DFT results

When the (001) chalcopyrite zinc germanium phosphide surface (half a plane of P termination above ZnGe) is calculated with r2SCAN, the surface energy γ is 1.0 J m⁻².
We ran r2SCAN+rVV10 on the (001) orthorhombic BiGe4Te5 surface in Immm (half a plane of BiTe termination above Ge) and found that its surface energy γ is 0.5 J m⁻².
When the (001) tetragonal MgCdZn2O4 surface in I-42m (half a plane of Zn termination above 2 O) is calculated with r2SCAN, the surface energy γ is 1.7 J m⁻².
When the (001) monoclinic C12H8Cl2FeN4 surface in P2_1/c (half a plane of H termination above half a plane of H, C, CH, C, Cl, N, H, N, C, C, FeC2, C, C, N, H, N, Cl, C, CH, C, 2 H, 2 H and C) is calculated with r2SCAN+rVV10, the surface energy γ is 0.1 J m⁻².
We ran r2SCAN+rVV10 on the (201) orthorhombic Ba3AlAs3 surface in Cmce (Ba termination above As, Ba, As, Al, Ba, As and Ba) and found that its surface energy γ is 0.7 J m⁻².
When the (10-11) surface of NiAs-type CoSe in P63/mmc (ending in half a plane of Co over Se) is calculated with r2SCAN, the surface energy γ is 0.7 J m⁻².
We ran r2SCAN on the (001) surface of Sr3Pd3Zn in Cmcm (ending in half a plane of Zn over Pd) and found that its surface energy γ is 0.7 J m⁻².
We ran r2SCAN on the (001) monoclinic Tm2Al3Si2 surface in C2/m (Si termination above Tm) and found that its surface energy γ is 1.3 J m⁻².
When the (011) surface of orthorhombic Ag2GeO3 (silver metagermanate) in P2_12_12_1 (half a plane of Ag termination above Ag) is calculated with r2SCAN, the surface energy γ is 0.7 J m⁻².
We ran r2SCAN on the (100) surface of La3Pd4Ge4 in Immm (ending in La3Pd4Ge4 over La3Pd4Ge4) and found that its surface energy γ is 1.3 J m⁻².
We ran r2SCAN+U on the (100) monoclinic Rb2LiVCl6 surface in C2/m (Rb termination above Cl) and found that its surface energy γ is 0.2 J m⁻².
When the (010) orthorhombic Zr6O2N surface in Pnnm (Zr termination above 2 Zr) is calculated with r2SCAN, the surface energy γ is 2.1 J m⁻².
When the (10-10) α-quartz-type boron arsenate surface (O termination above half a plane of O, B (out of BAs), As (out of BAs), half a plane of O, O and O) is calculated with r2SCAN, the surface energy γ is 0.9 J m⁻².
When the (100) monoclinic CaPdSi surface in P2_1/c (CaSi termination above Pd) is calculated with r2SCAN, the surface energy γ is 0.8 J m⁻².
When the (110) surface of GaTa4Se8 in F-43m (ending in 2 Se over Ta) is calculated with r2SCAN, the surface energy γ is 0.6 J m⁻².
When the (011) orthorhombic TiW surface in Pmmn (TiW termination above TiW) is calculated with r2SCAN, the surface energy γ is 2.9 J m⁻².
When the (101) monoclinic Cd2Zn2TeSe3 surface in C2 (ZnSe termination above Cd2TeSe) is calculated with r2SCAN+rVV10, the surface energy γ is 0.5 J m⁻².
We ran r2SCAN on the (01-12) rhombohedral SrGa3(BO3)4 surface in R32 (half a plane of O termination above GaB, half a plane of O and O) and found that its surface energy γ is 0.8 J m⁻².
We ran r2SCAN on the (100) surface of SrCu2SiS4 in I-42m (ending in 2 S over SrCu2Si) and found that its surface energy γ is 0.4 J m⁻².
We ran r2SCAN on the (110) tetragonal MnAlSi surface in I4mm (MnAlSi termination above MnAlSi) and found that its surface energy γ is 2.1 J m⁻².
We ran r2SCAN on the (101) tetragonal Ba2IrO4 surface in I4/mmm (half a plane of O termination above Ba) and found that its surface energy γ is 1.0 J m⁻².
We ran r2SCAN on the (001) tetragonal HfVGe surface in P4/nmm (Hf termination above Ge) and found that its surface energy γ is 2.3 J m⁻².
We ran r2SCAN on the (110) surface of SnTa2O6 in C2/c (ending in half a plane of O over Ta, 2 O, Sn, O, O and O) and found that its surface energy γ is 0.9 J m⁻².
When the (110) orthorhombic Ca3MgIn surface in Cmcm (Ca termination above In, Ca and Mg) is calculated with r2SCAN, the surface energy γ is 0.7 J m⁻².
We ran r2SCAN on the (0001) hexagonal lithium phosphide surface (Li termination above LiP) and found that its surface energy γ is 0.5 J m⁻².
When the (010) orthorhombic La5Rh4 surface in Pnma (Rh termination above La) is calculated with r2SCAN, the surface energy γ is 0.9 J m⁻².
We ran r2SCAN on the (11-1) monoclinic Sr3CuRhO6 surface in C2/c (Sr termination above Sr and 2 O) and found that its surface energy γ is 1.0 J m⁻².
When the (110) monoclinic Ca5Au2 surface in C2/c (Ca termination above Au) is calculated with r2SCAN, the surface energy γ is 0.7 J m⁻².
When the (010) surface of orthorhombic Si2ON2 (disilicon dinitride oxide) in Cmc2_1 (2 N termination above 2 Si) is calculated with r2SCAN, the surface energy γ is 2.3 J m⁻².
We ran r2SCAN+rVV10 on the (110) surface of Sn5TeSe4 in I4 (ending in half a plane of SnTe over SnSe) and found that its surface energy γ is 0.4 J m⁻².
When the (101) orthorhombic Ba2GeS4 surface in Pnma (2 S termination above Ba, S and Ge) is calculated with r2SCAN+rVV10, the surface energy γ is 0.6 J m⁻².
We ran r2SCAN on the (01-11) trigonal CaZn2N2 surface in P-3m1 (N termination above CaZn2) and found that its surface energy γ is 1.2 J m⁻².